First-principles data

1. amorphous HfO2 with 6.7 OH per nm², (benzene)(1,3-cyclohexadiene)ruthenium adsorbed, 1.19 nm² cell: r2SCAN+rVV10 (remark: one patch of a glass that a learned potential made) adsorption-induced dipole moment per cell, positive if its positive end points away from the surface 0.05 e Å, zero-point vibrational energy correction to E_ads 0.02 eV, adsorption entropy ΔS_ads at 250 °C and 1 bar, harmonic approximation -187 J/(mol K)
2. a-Si2N2O with mixed termination (1.7 NH2 + 3.4 OH + 3.4 NH per nm²), PH3 adsorbed, 1.18 nm² cell: r2SCAN+rVV10 (remark: one patch of a glass that a learned potential made; the slab has a lower form) adsorption-induced dipole moment per cell, positive if its positive end points away from the surface 0.03 e Å, zero-point vibrational energy correction to E_ads 0.05 eV, adsorption entropy ΔS_ads at 250 °C and 1 bar, harmonic approximation -115 J/(mol K)